Computed values

a-SiO2 with a surface OH coverage of 4.1 per nm², reaction O-[C3H9Si]* + HfCp(OMe)3 → O-Hf(C5H5)(OMe)2* + [C3H9Si]OMe (HfCp(OMe)3 = (cyclopentadienyl)trimethoxohafnium) at a full inhibitor layer of (dimethylamino)trimethylsilane (bound by SiMe3(NMe2) + H* → SiC3H9* + C2H7N; 2.8 per nm²), in-plane cell area 1.45 nm² / r2SCAN+rVV10 (remark: one patch of a glass that a learned potential made; the slab has a lower form) / shorter forming-or-breaking Si-O distance at the TS 1.97 Å / larger reactive Si-O separation at the transition state 2.02 Å / shorter forming-or-breaking Hf-O distance at the TS 2.10 Å / larger reactive Hf-O separation at the transition state 2.23 Å